DFT results

rVV10 predicts that C₄H₄N₈ (P2₁/c) (at 2 GPa) (remark: doubtful) has a hole mass (harmonic mean over directions) of 2.459 m_e.
rev-vdW-DF2 gives BrI (Cmcm) (-3% biaxial strain in the (001) plane, other dimensions held) (remark: doubtful: it relaxed to a cell whose proportions differ from the given one's by over 8%) a hole mass (harmonic mean over directions) of 0.370 m_e, an energy relative to the unstrained cell of 5.911 meV/atom and a mean in-plane stress, positive in tension of -0.815 GPa.
optB88-vdW gives γ-GaSe (+1% uniaxial strain along [11-20]) a hole mass (harmonic mean over directions) of 0.263 m_e. When GaSe (phase not stated) is measured, the hole mass is 0.5 m_e (density-of-states, approximate value, p-type, Hall constant).
DFT-PBEsol gives 2H-CuGaO2 (P63/mmc) (remark: doubtful) a hole mass (harmonic mean over directions) of 3.374 m_e.
SCAN predicts that Rb₂ScSbSe₄ (P2/m) (remark: doubtful) has a hole mass (harmonic mean over directions) of 0.554 m_e.
DFT-r2SCAN gives Ga₂AlB₂As₅ (Cm) (+1% biaxial strain in the (010) plane) a hole mass (harmonic mean over directions) of 0.204 m_e, an energy relative to the unstrained cell of 2.665 meV/atom and a mean in-plane stress, positive in tension of 2.221 GPa.
SG4 gives KVN2 (Fd-3m) (remark: doubtful) a hole mass (harmonic mean over directions) of 0.263 m_e.
DFT-r2SCAN gives CdZn2HgS4 (I-4) a hole mass (harmonic mean over directions) of 0.402 m_e.
DFT-r2SCAN predicts that Mg₄Zn₃CdSe₈ (C2) (+1.5% uniaxial strain along [001]) has a hole mass (harmonic mean over directions) of 0.451 m_e, an energy relative to the unstrained cell of 0.916 meV/atom and a uniaxial stress, positive in tension of 0.834 GPa.
rVV10 gives CH₃F₂NOS (P1̄) (at 2 GPa) (remark: doubtful: two programs disagree under rVV10) a hole mass (harmonic mean over directions) of 4.770 m_e.
DFT-PBEsol predicts that CsBiSSe (R3m) (+0.8% biaxial strain in the (0001) plane) has a hole mass (harmonic mean over directions) of 0.717 m_e, an energy relative to the unstrained cell of 0.785 meV/atom and a mean in-plane stress, positive in tension of 0.497 GPa.
rVV10 predicts that C₉H₅N (P1̄) (at 3 GPa) has a hole mass (harmonic mean over directions) of 2.127 m_e.
DFT-PBEsol gives orthorhombic BeSiN₂ (+0.75% biaxial strain in the (001) plane) a hole mass (harmonic mean over directions) of 0.737 m_e, an energy relative to the unstrained cell of 1.593 meV/atom and a mean in-plane stress, positive in tension of 4.211 GPa.
vdW-DF2 predicts that CH8N4O4Se (P-1) (on the lattice of CH8N4O4S) (remark: doubtful) has a hole mass (harmonic mean over directions) of 4.931 m_e.
DFT-r2SCAN predicts that RbNa₂VO₄ (I4̄2m) (on the lattice of KNa2VO4) (remark: doubtful) has a hole mass (harmonic mean over directions) of 3.355 m_e.
DFT-r2SCAN gives CsRbLi₂Br₄ (Imm2) (+2.4% shear strain between [100] and [010]) (remark: doubtful) a hole mass (harmonic mean over directions) of 1.320 m_e.
DFT (LDA) gives Cu₃VSe₂Te₂ (I4̄m2) a hole mass (harmonic mean over directions) of 0.503 m_e.
SCAN predicts that MgCd₂ZnTe₄ (Pmm2) has a hole mass (harmonic mean over directions) of 0.259 m_e.
DFT-PBEsol gives In₃Al₂P₅ (R3m) a hole mass (harmonic mean over directions) of 0.235 m_e.
DFT-r2SCAN predicts that InAlSb₂ (R3m) (-2% biaxial strain in the (0001) plane) has a hole mass (harmonic mean over directions) of 0.134 m_e, an energy relative to the unstrained cell of 8.904 meV/atom and a mean in-plane stress, positive in tension of -2.277 GPa.
DFT-PBEsol gives Mg2SbAs3 (Cmc21) a hole mass (harmonic mean over directions) of 0.268 m_e.
rev-vdW-DF2 predicts that PNO₂F₆ (C2/m) (-2% biaxial strain in the (001) plane) (remark: doubtful) has a hole mass (harmonic mean over directions) of 8.817 m_e.
OFR2 gives Ge2SnO4 (C2/m) a hole mass (harmonic mean over directions) of 1.042 m_e.
DFT-r2SCAN gives CuAgSbO3 (Pc) (at 5 GPa) a hole mass (harmonic mean over directions) of 2.556 m_e.